First-principles data

xenotime YPO₄, temperature: 600
functional: Boltzmann equation in r²SCAN
lattice thermal conductivity (κ_xx + κ_yy + κ_zz)/3 at 600 K in r2SCAN: 8.3 W/(m·K)